reaction RhCp(CO)2* → Rh(cyclo[CCHCHCHCH])(CO)2* + H* on Rh(111) | rev-vdW-DF2 (remark: it probably has a faster way to split) | length of the breaking C-H bond in the transition state: 1.58 Å | abs(ν_imag) at the TS, rigid slab: 774 1/cm | Bader charge on the adsorbate in the transition state (net): -0.49 e | zero-point vibrational energy correction to the forward reaction barrier: -0.24 eV
loss of one H atom from adsorbed CH₃C(CH₂)C(CH₃)CH₂O to the Ru(101̄5) surface, leaving CH₃C(CH₂)C(CH₃)CHO* and H* | rev-vdW-DF2 | length of the breaking C-H bond in the transition state: 1.38 Å | abs(ν_imag) at the TS, rigid slab: 467 1/cm | Bader charge on the adsorbate in the transition state (net): -0.64 e | zero-point vibrational energy correction to the forward reaction barrier: -0.16 eV
reaction MoCp(CO)2(NO)* + O* → Mo(cyclo[CCHCHCHCH])(CO)2(NO)* + OH* on Mo(110) | rev-vdW-DF2 (remark: a much lower path may exist; further bonds break past the saddle) | length of the breaking C-H bond in the transition state: 1.42 Å | transition-state H–O distance for the bond being formed: 1.19 Å | abs(ν_imag) at the TS, rigid slab: 1095 1/cm | Bader charge on the adsorbate in the transition state (net): -3.25 e | zero-point vibrational energy correction to the forward reaction barrier: -0.15 eV